First-principles data

We ran PBEsol on Li4CaSb2 (space group R-3m, #166) (remark: without LO-TO splitting) and found that its highest phonon wavenumber at q = 0 (without LO–TO splitting) is 404 cm-1.